First-principles data

Compound  Case  Theory  Remark  Isotropic ²⁹Si hyperfine coupling a [MHz]  Axial ²⁹Si hyperfine coupling b (A∥ = a + 2b) [MHz]
silicon  pair made of interstitial carbon and interstitial oxygen, charge +1, spin 1/2, about Cs symmetry, nucleus: Si with 4 Si at 2.33 to 2.36 Å, 3.16 Å from the atom with the most spin, mean of 2 alike  r2SCAN on HSE06 geometries  sensitive to the k-mesh; the isotropic part lacks core polarization  -33.0  -5.21